SnGe₂SSe₅ in Cm, no. 8, +0.8% biaxial strain in the (001) plane; HSE06+D3; maximum first-shell bond length around selenium: 2.694 Å; strain component in the direction normal to (001): -0.598 %
CsScCdCl₆ in P312, no. 149; MACE-MPA-0 (machine-learned potential); frequency of the lowest Γ-point optical mode (negative values denote imaginary frequencies): 43.01 cm-1
C32H34N2O2S2 in P-1, at 4.5 GPa; HSE06+D3(BJ) (remark: doubtful); CBM effective mass: 1.53 m0
Ru₂N in I4₁/amd, no. 141; MACE-MPA-0 (machine-learned potential); average volume per atom: 11.3 Å^3/atom
Fe₄PtAl₅ in P4/mmm, no. 123; MACE-MPA-0 (machine-learned potential); average volume per atom: 12.2 Å^3/atom
Pb₂SnZnSe₄ in Pm, no. 6; r2SCANh; theoretical electronic band gap: 1.79 eV
Cu₁₂Zn₃Sn in P4/mmm, no. 123; MACE-MPA-0 (machine-learned potential); average volume per atom: 13.0 Å^3/atom
Na₂ScCrO₄ in P2/m, no. 10; r2SCAN+rVV10; magnetization M: 0.38 μB/atom
CsAg₂AuS₂ in C2/c, no. 15; PBEsol; E_form: -0.45 eV/atom
ZrSe₃ (zirconium triselenide) in Cmcm, no. 63, at 2 GPa; HSE06+D3(BJ); theoretical smallest direct gap: 1.128 eV
Be₄Zn₂Se₅Te in P3m1, no. 156, +0.5% biaxial strain in the (0001) plane; PBEsol0; theoretical electronic band gap: 3.48 eV
Ti₃Mo₂C₂N₃ in R3m, no. 160, at 12 GPa; PBEsol; mean density of states in a window of roughly ±0.2 eV centred on E_F: 0.411 states/eV per atom